Q: What does r²SCAN give for the (10-10) surface plane of La2 Sc1 (space group R32) (thickness t = 5.3 Å)?
A: The workfunction is 3.03 eV.

Task: estimate the HSE06 result for the (110) surface of CaY2Ru (space group P4/mmm) (12.0 Å film).
Answer: workfunction 3.13 eV

Q: What does LDA give for the (010) surface plane of Al2 Ti1 (space group Pmmn) (thickness t = 3.7 Å)?
A: The workfunction is 3.57 eV.

Task: estimate the r²SCAN result for a (010) slab of Co1 Fe3 Mn1 (roughly 8 angstroms thick, using the ordered phase's crystallographic axes) (remark: doubtful).
Answer: workfunction 4.89 eV

Q: What does HSE06 give for the (100) surface of CaMg2Cu2 (space group I4/mmm) (8.3 Å film)?
A: The workfunction is 3.57 eV.

Task: estimate the r²SCAN result for the (110) surface of Mg3La4Ge (space group P4/mmm) (11.1 Å film).
Answer: workfunction 3.16 eV

Task: estimate the WC result for the (10-10) surface of Y6RuSb2 (space group P-62m) (14.1 Å film).
Answer: workfunction 2.40 eV

Q: What does HSE06 give for the (010) surface plane of Fe4 Mn1 Ni2 Pt1 (space group Cm) (thickness t = 5.4 Å)?
A: The workfunction is 3.95 eV.

Q: What does HSE06 give for the (101) surface plane of La4 Sc1 Y4 (space group I4/mmm) (thickness t = 9.1 Å)?
A: The workfunction is 2.99 eV.

Task: estimate the r2SCAN+rVV10+SOC result for the (101) surface plane of Hf1 Mo1 N1 (space group P4/nmm) (thickness t = 8.8 Å).
Answer: workfunction 4.38 eV

Q: What does r²SCAN give for the (010) surface plane of barium disilicide (BaSi2) (space group C2/m) (thickness t = 8.3 Å)?
A: The workfunction is 3.49 eV.

Task: estimate the HSE06 result for the (100) surface plane of Cu2 O3 Zn1 (space group Pmmn) (thickness t = 5.9 Å).
Answer: workfunction 4.76 eV